With PW91, we obtain for the monoclinic copper germanium sulphide (010) surface in Cc, monoclinic (16.7-Å-thick slab) (remark: doubtful: it includes the strain energy of another functional's geometry) an E_surf of 0.4 J/m².
Calculations on the trigonal ordered Ta0.5Nb0.5As0.5P0.5 (11-20) surface in P3m1, trigonal (10.1-Å-thick slab) with MACE-MPA-0 (machine-learned potential) yield an E_surf of 1.8 J/m².
With PBE+D3(BJ), we obtain for a two-dimensional crystal of tetragonal CuSnO2 in P4mm, tetragonal (1 monolayer) a formation energy of -0.7 eV/atom.
Calculations on tetragonal BaSrBiSb5 in P4/mmm, tetragonal with DFT-PBEsol yield a mean atomic volume of 29 Å³ per atom.
Calculations on a two-dimensional crystal of AlBN2 with PET-OMat-S (machine-learned potential) yield an average in-plane Young's modulus of the sheet of 145.7 N/m.
With DFT-PBEsol, we obtain for a two-dimensional crystal of chromic chloride a unit-cell edge length a of 5.925 angstrom, a mean distance to the closest neighbouring atom of 2.323 angstrom, a thickness between the outermost atoms of 2.642 angstrom and an average bond length from Cr to its 6 closest atoms of 2.323 angstrom.
With PBEsol+D3(BJ), we obtain for AgCu2 in P-3m1 a mean density of states in a window of roughly ±0.2 eV centred on EF of 0.296 states/eV per atom and a Fermi velocity averaged over the Fermi surface of 11.03 10⁵ m/s.
Calculations on a neutral S vacancy defect (VS) (next to 2 Hf and 1 Ti) in monoclinic ordered Hf0.5Ti0.5SSe in Pm, monoclinic (supercell of 24 atoms) with r2SCAN+D3(BJ) yield an average outward displacement of the defect's nearest neighbors of 0.344 angstrom and a largest host-atom relaxation distance of 0.366 angstrom.
Calculations on the fluorite-type AuGa2 (111) surface (7.2-Å-thick slab) with PBE+D3(BJ) (remark: doubtful: it includes the strain energy of another functional's geometry) yield an E_surf of 1.0 J/m².
Calculations on rhombohedral CaGeSi in R3m, rhombohedral with DFT-r2SCAN yield a calculated VBM–CBM gap of 0.0 eV.
With DFT-PBEsol, we obtain for a slab model of the (11-20) surface of ordered Ga0.5Al0.5N (with a thickness of about 8 Å) a calculated min. direct gap of 2.064 eV.
With DFT-PBE, we obtain for a two-dimensional crystal of GeSSe (remark: doubtful) an ionisation energy of 6.1 eV.
With PET-OMat-S (machine-learned potential), we obtain for LiSr2Ca2GaAs4 in Cm a bulk modulus B of 38 GPa.
With DFT-PBEsol, we obtain for trigonal TiNbAlC in P-3m1, trigonal a mean density of states in a window of roughly ±0.4 eV centred on EF of 0.348 states/eV per atom.
With PBE+D3(BJ), we obtain for the trigonal InGaAlAs3 (11-20) surface in P3m1, trigonal (6.2-Å-thick slab) an ionisation energy of 5.1 eV.
Calculations on a neutral Sc interstitial in Pb2ScTaO6 in Amm2 (30-atom cell, from the pure elements) with PET-OMat-S (machine-learned potential) yield an E_form of 0.7 eV.
With SevenNet-l3i5 (machine-learned potential), we obtain for tetragonal ordered CdTe0.5Se0.25S0.25 in P-42m, tetragonal a bulk modulus B of 40 GPa.
Calculations on O-site F (FO) (next to 2 Mn) in tetragonal Ba2MnFeO6 in P4/mmm, tetragonal (16.7% F doping) with DFT-PBE yield a mean density of states in a window of roughly ±0.4 eV centred on EF of 0.244 states/eV per atom, a spin polarization near EF of 8.74 %, a net magnetic moment of the simulation cell (spin only) of 7.555 Bohr magnetons and a maximum local spin moment of 3.002 Bohr magnetons.
Calculations on orthorhombic In3PAs2 in Pmm2, orthorhombic with r2SCAN+D3(BJ) yield a formation energy of -0.4 eV/atom.
Calculations on MgSi2 in R-3m with DFT-PBEsol (remark: doubtful) yield a mean density of states in a window of roughly ±0.4 eV centred on EF of 0.287 states/eV per atom.
With PBE+D3(BJ), we obtain for Cd-site Ag (AgCd) in tetragonal cadmium diarsenide in I4122, tetragonal (1/8 substitution) (remark: doubtful: it includes the strain energy of another functional's geometry) an energy of substitution of 1.1 eV.
Calculations on a two-dimensional crystal of monoclinic Pb5SnO6 in Pm, monoclinic (2 ML) with DFT (LDA) yield a hole conductivity effective mass (directional harmonic mean) of 2.259 m_e.
With PET-OMAD-S (machine-learned potential), we obtain for a neutral C interstitial in CaMgGe2Si2 in R3m (24-atom cell, from the pure elements) an E_form of 2.0 eV.
Calculations on neutral Li at an interstitial site (Li(i)) in tetragonal ordered Si0.5Ge0.25Sn0.25 in P-4m2, tetragonal (32-atom cell, μi = μi(pure element)) with DFT-PBEsol yield an E_form of 0.0 eV.